Simulation summary

We ran GGA-PBEsol on lithiophilite (lithium manganese(II) phosphate) (-1.5% uniaxial strain along [001]) (remark: not the ground state; doubtful) and found that its mean electron mass is 2.51 electron masses.
When cubic rubidium triiodoplumbate (on the lattice of CsPbI3) is calculated with r2SCAN meta-GGA, the mean electron mass is 0.18 electron masses.
When NaLiS2 in P6_3/mmc is calculated with WC, the mean electron mass is 0.37 electron masses.
We ran PBE+D3 on CsH2SbO4 in P2_1 (-2.25% biaxial strain in the (001) plane) and found that its mean electron mass is 0.63 electron masses.
When elpasolite dipotassium sodium aluminum hexafluoride (+1% biaxial strain in the (111) plane) is calculated with r2SCAN meta-GGA, the mean electron mass is 0.54 electron masses.
We ran r2SCAN meta-GGA on ZnSiN2 (zinc silicon nitride) in R3m and found that its mean electron mass is 0.25 electron masses.
When alpha-caustic soda in Cmcm (+4.5% biaxial strain in the (001) plane, other dimensions held) is calculated with SCAN, the mean electron mass is 0.52 electron masses.
We ran GGA-PBEsol on GaAlAsSb in P3m1 (remark: doubtful: the gap is so narrow that the bands may be inverted) and found that its mean electron mass is 0.11 electron masses.